Computed values

orthorhombic perovskite BaTiO$_3$, -2.4% (001) biaxial strain
functional: PBEsol
lowest optical-branch frequency at the BZ center (negative for an imaginary mode): 165.1 cm⁻¹
orientationally averaged electronic relative permittivity ε$_r$,∞: 6.181
orientationally averaged refractive index in the long-wavelength limit: 2.486
lab value: unstrained BaTiO3 (P4mm): electronic permittivity 5.76 (approximate, square of visible refractive index 2.4); unstrained BaTiO3 (orthorhombic, Amm2): refractive index 2.395 (at 589 nm, least principal value)

Na2RbBiI6 (space group Fm-3m)
functional: SevenNet-0 (machine-learned potential)
lowest optical-branch frequency at the BZ center (negative for an imaginary mode): 15.92 cm⁻¹